PBEsol ΔSCF on r2SCAN+rVV10 geometries run on α-cristobalite SiO2(101) slab with single (Q3) silanols at a coverage of 4.9 nm⁻², O atom (in CH3O3S; bonded to S) of the adsorbed product of the step OH* + MeSO3H → O3SMe* + H2O, coverage 0.61 per nm² (remark: its lab check passed, but had no case like this; the product may have lower forms) finished: O 1s BE (vs. E_vac of the adsorbate-free surface, one-point calibration to experiment) = 538.24 eV, O 1s CLS relative to the substrate component = 0.30 eV
r2SCAN ΔSCF on r2SCAN+rVV10 geometries run on surface-hydroxylated m-HfO2(-111) (2.3 OH_t and 2.3 OH_br per nm²), surface O atom (bonded to 3 Hf, and to Hf of the adsorbate; 1.3 Å below the adsorbate-free surface's top heavy atom) beside reacted HfI4 (split into HfI3 (on Hf and O) and I (on Hf)), coverage 0.76 per nm² (remark: its lab check passed, but had no case like this; other products may be lower) finished: O 1s BE (vs. E_vac of the adsorbate-free surface, one-point calibration to experiment) = 535.43 eV, O 1s CLS relative to the substrate component = 0.22 eV, O 1s initial-state shift vs. the substrate line = 0.33 eV, core-hole screening contribution to the O 1s BE shift relative to the substrate signal = -0.11 eV
RPBE ΔSCF on r2SCAN+rVV10 geometries run on Ir(111) with a quarter monolayer of O adsorbed at fcc hollows in a (2×2) pattern, surface O atom (bonded to Ir, and to C of the adsorbate; 0.8 Å above the adsorbate-free surface's top heavy atom) beside intact adsorbed hexafluoroacetylacetone (enol), coverage 0.98 per nm² (remark: its lab check passed, but had no case like this; a bond of the surface opens) finished: O 1s XPS peak position on a Fermi-referenced binding-energy scale calibrated with one measured line = 530.46 eV
PBEsol ΔSCF on r2SCAN+rVV10 geometries run on bare Mo(110), O atom (in C5O5W; bonded to C, and to 2 Mo of the surface) of the adsorbed product of the step W(CO)6 → W(CO)5* + CO*, coverage 0.89 per nm² (remark: its lab check passed, but had no case like this; the product may have lower forms) finished: O 1s XPS peak position on a Fermi-referenced binding-energy scale calibrated with one measured line = 531.47 eV